* Sr₃Sb₂O₈ (R3̄m, No. 166), +2% (0001) biaxial strain: GW (G0W0 from r2SCAN) calculated band gap 4.99 eV